Calculated properties

Crystal; Symmetry; Case; Functional; Remark; Result
La3Zn8In3; C2/m; Cd substituting for In (8-fold site), 1 in 6; rev-vdW-DF2; -; density of states within about 0.4 eV of the Fermi energy 0.522 states/eV per atom
Bi5S8; F-43m; -; HSE06; -; density of states within about 0.4 eV of the Fermi energy 0.224 states/eV per atom
Mn4RhCo3; I4/mmm; neutral Co vacancy (site 1 of 2), 32-atom cell; SOGGA; -; "density of states within about 0.4 eV of the Fermi energy 0.881 states/eV per atom; spin polarisation in the vicinity of the Fermi level 60.53 %; M_tot per cell 65.33 μB; largest on-site spin moment 3.174 μB"
GaIn2Zr3; P4/mmm; -; LDA; -; density of states within about 0.4 eV of the Fermi energy 0.708 states/eV per atom
Al2Pd4Mg3; P-3m1; V_Mg^0 (8-fold site), calculated in a cell of 36 atoms; PBEsol; -; density of states within about 0.4 eV of the Fermi energy 0.390 states/eV per atom
RhNb; P4/mmm; substitutional vanadium on the Nb site, sublattice concentration 1/16; N12; -; density of states within about 0.4 eV of the Fermi energy 0.892 states/eV per atom
Hf6Zr2Mn; P-62m; Ti substituting for Zr, 1 in 6; r²SCAN; -; density of states within about 0.4 eV of the Fermi energy 1.075 states/eV per atom
NiHf5Sb3; P63/mcm; N_i^0, calculated in a cell of 36 atoms; MS1; -; density of states within about 0.4 eV of the Fermi energy 0.551 states/eV per atom
VTaHfSi6; P2; Nb_Ta, sublattice concentration 1/4; HISS; -; density of states within about 0.4 eV of the Fermi energy 0.202 states/eV per atom
V3Ga2InC3Ge3; -; 2D form; WC; -; density of states within about 0.4 eV of the Fermi energy 0.519 states/eV per atom
D019 PtCo3; -; V_Pt^0, calculated in a cell of 24 atoms; LDA; -; "density of states within about 0.4 eV of the Fermi energy 1.078 states/eV per atom; spin polarisation in the vicinity of the Fermi level -55.65 %; M_tot per cell 32.56 μB; largest on-site spin moment 1.742 μB"
HgP2; P-3m1; Te_P, sublattice concentration 1/18; rVV10; -; density of states within about 0.4 eV of the Fermi energy 0.161 states/eV per atom
PtNiZr2; Pmc21; -; HSE03; -; density of states within about 0.4 eV of the Fermi energy 0.650 states/eV per atom
Mg4La2IrRh; Amm2; Ca substituting for Mg (next to 2 Ir, 5 La, 4 Mg and 1 Rh), 1 in 12; r²SCAN+SOC; -; density of states within about 0.4 eV of the Fermi energy 0.610 states/eV per atom
YbCd; Pm-3m; Sn substituting for Cd, 1 in 16; r²SCAN; doubtful; density of states within about 0.4 eV of the Fermi energy 5.482 states/eV per atom
In3PdCa3Ge2; P31m; V_In^0, calculated in a cell of 27 atoms; SOGGA; -; density of states within about 0.4 eV of the Fermi energy 0.431 states/eV per atom